Compound & Case & Method & Remark & ECN of cation layer 7 from the P+ surface & ECN of cation layer 8 from the P+ surface \\
\hline
slab model of the orthorhombic Pca21 Hf₀.₅Zr₀.₅O₂ (101) surface (free-standing, 8 cation layers) & polar axis [001], Hf planes alternating with Zr planes, O → 2 F substitution at a coverage of 1 per 37 Å² on each surface & r2SCAN+rVV10 & not checked against measurements; it may have no barrier to the lower form; only metastable & 6.1 & 5.5 \\